With r2SCAN+rVV10, we obtain for a nanosheet of BiCuSeTe (space group No. 166) (thickness of 2 layers) an electron affinity χ of 4.6 eV.